LaFeSi2 in Cmcm, (001) surface, 10.0 Å film; MACE-MPA-0 (machine-learned potential); specific surface energy: 1.37 J/m2
Sn4SbP2 in R-3m, (10-11) face, thickness t = 10.5 Å; PBEsol; ⟨dNN⟩: 2.716 angstrom; film thickness t from the outermost nuclear positions: 9.474 angstrom; separation of the closest pair of atoms: 2.571 angstrom
CaRuO3 (calcium ruthenium oxide), (001)-oriented slab, ≈8 Å thick, O → Se substitution at the outermost O sites; PBEsol; DOS near EF (about ±0.2 eV): 0.669 states/eV per atom; electron spin polarization in an energy window around EF: -0.42 %; highest spin moment of any atom: 0.308 Bohr magnetons
Ba-Au-Ga compound BaAuGa2, (001)-oriented slab, slab thickness of about 14 Å, indexed in the ordered cell, Ga atoms nearest the surface replaced with Cd; r2SCAN; vacuum work function: 3.52 eV
FeB-type TiSi in Pnma, (110) surface, 6.3 Å film; HSE06; DOS near EF (about ±0.2 eV): 0.432 states/eV per atom
Co-Pt-Zn compound CoPtZn2 in P4/mmm, neutral cobalt vacancy (V_Co), pure-element reservoirs, 32-atom supercell; MACE-MPA-0 (machine-learned potential); formation energy E_f: 0.20 eV
TaFeSi (tantalum iron silicide) in Pnma; r2SCAN+SOC; DOS near EF (about ±0.4 eV): 0.637 states/eV per atom
Ga3AlP4 in I212121, neutral P vacancy (next to 4 Ga), 32-atom cell, from the pure elements; MACE-MPA-0 (machine-learned potential); formation energy E_f: 2.66 eV
InAl2NAs2 in P3m1, (11-20) face, thickness t = 3.9 Å; r2SCAN; ⟨dNN⟩: 2.160 angstrom; film thickness t from the outermost nuclear positions: 2.856 angstrom; separation of the closest pair of atoms: 1.763 angstrom
CdHg4ZnS6 (cadmium mercury zinc sulfide) in Cm, (010) face, thickness t = 6.1 Å; HSE06; ⟨dNN⟩: 2.431 angstrom; film thickness t from the outermost nuclear positions: 4.452 angstrom; separation of the closest pair of atoms: 2.370 angstrom
GaAl2As3 (gallium aluminum arsenide) in Pm, neutral arsenic vacancy (V_As) (site 1 of 6), 24 atoms per supercell; HSE06; calculated E_LUMO − E_HOMO: 0.000 eV
GaAl2N3 (gallium aluminum nitride) in I-4m2, (100) face, thickness t = 6.3 Å; r2SCAN+D3(BJ); specific surface energy: 2.58 J/m2